Simulation summary

Compound & Symmetry & Method & Lowest ω_opt(Γ) (< 0 if imaginary) [cm^-1] \\
\hline
MgPtCu4 & F-43m & PET-OMAD-S (machine-learned potential) & 77.95 \\
Cd2Au3Si & R-3m & DFT (PBEsol) & -55.31 \\
Mg3Pt2Cu & #65 & HSE06 hybrid DFT & 78.31 \\
Ru2CdAl3 & Cmmm & SevenNet-l3i5 (machine-learned potential) & 69.22 \\